Calculations on the gas-phase dissociative electron attachment e⁻ + MoCl2(NCMe) → MoCl(NCMe)⁻ + Cl (NCMe: acetonitrile) with PBE0-D3(BJ)//ωB97X-D3(BJ) (remark: not checked against measurements) yield a thermochemical threshold energy at 0 K of 3.39 eV. With r2SCAN-D4//ωB97X-D3(BJ), we obtain for the gas-phase dissociative ionization e⁻ + SiF3(OH) → SiF3 + OH⁺ + 2 e⁻ (remark: not checked against measurements) a thermochemical threshold energy at 0 K of 18.69 eV. Calculations on the gas-phase ion-pair formation e⁻ + GeMe3(tBu) → GeMe3⁻ + tBu⁺ + e⁻ with B2GP-PLYP-D3(BJ)//ωB97X-D3(BJ) (remark: not checked against measurements) yield a thermochemical threshold energy at 0 K of 8.66 eV. Calculations on the gas-phase dissociative ionization e⁻ + SnF4(OMe2) → SnF3(OMe2)⁺ + F + 2 e⁻ with ωB97M-V//ωB97X-D3(BJ) (remark: not checked against measurements) yield a thermochemical threshold energy at 0 K of 12.46 eV. Calculations on the F⁻ + Mo(SiH3)F4⁺ (rearranged) ion-pair channel of gas-phase Mo(SiH3)F5 under electron impact with B2GP-PLYP-D3(BJ)//ωB97X-D3(BJ) (remark: not checked against measurements) yield a thermochemical threshold energy at 0 K of 7.61 eV. Calculations on the gas-phase dissociative ionization e⁻ + SiMe(OMe)2 → SiMe(OMe)⁺ + OCH3 + 2 e⁻ with r2SCAN-D4//ωB97X-D3(BJ) (remark: not checked against measurements) yield a thermochemical threshold energy at 0 K of 11.05 eV. With r2SCAN-D4//ωB97X-D3(BJ), we obtain for the gas-phase dissociative electron attachment e⁻ + PH2(OSiMe3) → PH2 + OSiMe3⁻ (remark: not checked against measurements) a thermochemical threshold energy at 0 K of 0.89 eV. With PBE0-D3(BJ)//ωB97X-D3(BJ), we obtain for the gas-phase electron-impact dissociative ionization MgH + e⁻ → H⁺ + Mg + 2e⁻ (remark: not checked against measurements) a thermochemical threshold energy at 0 K of 14.95 eV.